Simulation summary

compound	symmetry	system	method	remark	result	measured
CuSnO2	P4mm	Li on the Cu site, site fraction 1/8	optB88-vdW	doubtful: it includes the strain energy of another functional's geometry	energy of substitution -2.1 eV	-
(10-10)-oriented PtCrSb2 surface	P-3m1	14.3 Å thick film	MACE-MPA-0 (machine-learned potential)	-	E_surf 0.7 J/m2	-
Hg2ZnSTe2	Imm2	-	SevenNet-0 (machine-learned potential)	-	volume 31 Å³ per atom	-
C49 TiSi2	Cmcm	(001) surface, 10.7 Å film	PBE	-	work function 4.4 eV	TiSi2 (Fddd): work function 3.95 eV